Computed values

| compound | symmetry | theory | ΔHf [eV per atom] |
|---|---|---|---|
| AlHfNbO₆ | No. 102 | PBEsol | -3.06 |